compound	symmetry	case	functional	remark	result
CaNbRh2(110) slab	P4/mmm, no. 123	6.7 Å film	rVV10	-	DOS near E_F (about ±0.2 eV) 0.963 states/eV per atom
ordered SrCaSi0.5Ge0.5	Imma, no. 74	-	SevenNet-l3i5 (machine-learned potential)	-	G_Hill 14.40 GPa; aggregate Young's modulus Y (VRH) 37.57 GPa; largest normal-mode wavenumber at the simulation cell's Brillouin-zone center 228.7 cm^-1; alloy formation enthalpy from the P4/nmm parent compounds SrCaGe and SrCaSi 0.854 meV/atom; Voigt-Reuss-Hill Poisson ratio ν_VRH 0.304; longitudinal wave velocity of the polycrystalline aggregate 4.069 km s⁻¹
RhNiSi4	C2/m, no. 12	-	MACE-MPA-0 (machine-learned potential)	-	V/N 14.5 Å^3/atom
HfSbTe(100) slab	Immm, no. 71	5.8 Å film	SevenNet-0 (machine-learned potential)	-	surface energy σ 0.88 J m-2
IrGa4Al	I4/mcm, no. 140	-	PET-OMat-S (machine-learned potential)	-	elastic stiffness coefficient c44 23.33 GPa; Voigt-Reuss-Hill Poisson ratio ν_VRH 0.311
MoCr(311) slab	Fd-3m, no. 227	7.2 Å film	HSE06	-	theoretical energy band gap 0.00 eV
LaAlGe	P63/mmc	neutral La vacancy (site 2 of 2), 48-atom cell	optB88-vdW	-	DOS near E_F (about ±0.4 eV) 0.285 states/eV per atom
CaY2O4	Fd-3m, no. 227	substitutional vanadium impurity at the Y site, 1 in 16	BEEF-vdW	doubtful: the run may have ended in a false, metastable or unconverged electronic or spin state	theoretical largest spacing between adjacent energy levels near the Fermi level 2.654 eV; theoretical energy gap between occupied and unoccupied states 0.000 eV
VMo	Pm-3m	(110) surface, 6.4 Å film	r2SCAN	-	work function φ 4.75 eV
Ba8S7O	P-3m1, no. 164	-	HSEsol	-	theoretical energy band gap 2.63 eV
Ta4MoS10	R3m, no. 160	substitutional vanadium impurity at the Ta site (site 4 of 4), 8.33% V	rVV10	doubtful	DOS near E_F (about ±0.4 eV) 0.498 states/eV per atom; spin polarization near E_F -3.56 %; total magnetic moment per cell 2.375 Bohr magnetons
scheelite-type LiScF4(001) slab	-	12.5 Å film	HSE12s	-	theoretical direct band gap 9.216 eV
CdO	Fm-3m	-	mBEEF	-	median optical excitation energy 5.941 eV
RuPtAl2	P4/mmm, no. 123	substitutional Au impurity at the Pt site, 1 in 8	optPBE-vdW	doubtful: it includes the strain energy of another functional's geometry	substitution energy E_sub 1.70 eV
Rb2GeCl4Br2	I4/mmm, no. 139	substitutional Te impurity at the Cl site, 1 in 16	LDA	doubtful: it includes the strain energy of another functional's geometry	substitution energy E_sub 3.06 eV
YPt3P(100) slab	I4mm, no. 107	7.9 Å film	r2SCAN	-	surface energy σ 1.60 J m-2
Zr5C4N	C2/m, no. 12	neutral vacancy on the C sublattice (site 1 of 2), 30-atom cell, from the pure elements	SG4	doubtful: it includes the strain energy of another functional's geometry	formation enthalpy 1.25 eV
Sr2NiAuAl4	Pm, no. 6	-	r2SCAN	-	V/N 22.1 Å^3/atom
YTlSeTe	R3m, no. 160	neutral vacancy on the Y sublattice, 28-atom cell, from the pure elements	HSE06	doubtful: it includes the strain energy of another functional's geometry	formation enthalpy 7.71 eV
Nb6MoRu	I4/mmm, no. 139	-	LDA	-	theoretical energy band gap 0.00 eV
orpiment (As2S3)	P21/c, no. 14	substitutional Sb impurity at the S site (site 1 of 3), 1 in 24	r2SCAN+D3(BJ)	-	total magnetic moment per cell 1 Bohr magnetons; largest single-site spin moment (m_max) 0.359 Bohr magnetons
Ca5Mg	P-62m, no. 189	neutral vacancy on the Ca sublattice (next to 9 Ca and 3 Mg), 36-atom cell, Mg-rich	LDA	doubtful: it includes the strain energy of another functional's geometry	formation enthalpy 1.08 eV
CrWN2	Cm, no. 8	neutral Cr on the N site (site 1 of 2), 32-atom cell	PBEsol	-	DOS near E_F (about ±0.4 eV) 0.521 states/eV per atom; spin polarization near E_F 3.42 %; total magnetic moment per cell 2.556 Bohr magnetons; largest single-site spin moment (m_max) 1.793 Bohr magnetons
CaAl2O4	P21/m, no. 11	-	rev-vdW-DF2	-	theoretical largest spacing between adjacent energy levels near the Fermi level 5.114 eV; theoretical energy gap between occupied and unoccupied states 5.114 eV
SrPd4Si4(101) slab	I4/m, no. 87	8.0 Å film	r2SCAN	-	work function φ 4.49 eV
Cu2HgSiSe4	Pmn21	Bi substituting for Cu, 1 in 8	r2SCAN	-	cell parameter a 8.052 Å; b-axis lattice constant 6.939 Å; c-axis lattice parameter 6.718 Å; relative change in volume per atom 4.119 %
ordered Ba0.5Sr0.125Ca0.375	P4/mmm, no. 123	-	r2SCAN	-	cell parameter a 6.814 Å; c-axis lattice parameter 9.666 Å
TaPtNiCu	I-4m2	(100) surface, 3.8 Å film	PBEsol	-	work function φ 4.94 eV
ScVSb	-	film, in (001) orientation,, about 13 Å thick (on the ordered crystal's own axes), with Hf for the outermost Sc	PBEsol	-	magnetization M 0.05 μB/atom
Zr6IrTe2	P31m	neutral Ir-on-Te antisite, 27-atom cell	HSE06	-	DOS near E_F (about ±0.4 eV) 0.585 states/eV per atom
V2CdBr6	-	substitutional Ti impurity at the vanadium site in a sheet, 1 in 10	PBEsol	-	substitution energy E_sub -0.60 eV
BaPbO2	Pmc21, no. 26	-	rev-vdW-DF2	-	V/N 19.9 Å^3/atom